Simulation summary

NaLiMnBr2Cl2 (Pm) | SCAN (remark: doubtful) | electron effective mass m* 2.13 m_0
Cs₂Rb₂TeSSe₄ (#8) | DFT-PBEsol | electron effective mass m* 0.47 m_0
zirconium disulfide (ZrS₂) (#166), nanosheet, layer number N = 1 | HSE06+D3 | electron effective mass m* 0.49 m_0
cadmium iodide (CdI₂) (#166) | rVV10 (remark: doubtful) | electron effective mass m* 0.19 m_0
CaOCl (C2/m), sheet, 3 layers | r²SCAN+D3(BJ)-ATM (remark: doubtful) | electron effective mass m* 0.85 m_0
chalcopyrite BeCN₂ | DFT-r2SCAN | electron effective mass m* 0.39 m_0
In₄AlP₂Sb₃ (#8) | DFT-r2SCAN (remark: doubtful: the gap is so narrow that the bands may be inverted) | electron effective mass m* 0.05 m_0
Ge₃As₂P (#12), nanosheet, 2L | HSE06+D3(BJ) | electron effective mass m* 0.28 m_0
InAl₄Sb₅ (#44) | DFT-HSE06 (remark: doubtful) | electron effective mass m* 0.17 m_0
K₂MgGeS₄ (#5) | r²SCAN+D3(BJ) | electron effective mass m* 1.28 m_0
Ba2MgB2S6 (C2/m) | DFT-r2SCAN | electron effective mass m* 0.71 m_0
Sr₂Cu₂OSeF₂ (#99) | DFT-r2SCAN | electron effective mass m* 0.35 m_0
molybdenum ditelluride (MoTe₂) (#187), nanosheet, 2L | TASK | electron effective mass m* 0.54 m_0
ZnSiP2 (C2) | DFT-PBEsol | electron effective mass m* 0.36 m_0; vs experiment: ZnSiP2 (I-42d): electron mass = 0.11 m_e (300 K, Hall effect)
LaYbH2O4 (Pm) | mBEEF | electron effective mass m* 0.63 m_0
Zn2OSe (I-42d) | DFT-PBEsol | electron effective mass m* 0.09 m_0